## (101)-oriented α-cristobalite SiO2 with a single-silanol surface concentration of 4.9 × 10¹⁴ cm⁻², C atom (in C4FeO4; bonded to O and Fe; one of 4 alike) of the adsorbed product of the step Fe(CO)5 → Fe(CO)4* + CO, coverage 0.61 per nm²
r2SCAN on r2SCAN+rVV10 geometries results
remark: the product may have lower forms
initial-state Bader charge of C (no core hole): 0.91 e
range of initial-state C 1s core-level shifts among like atoms (max − min): 0.70 eV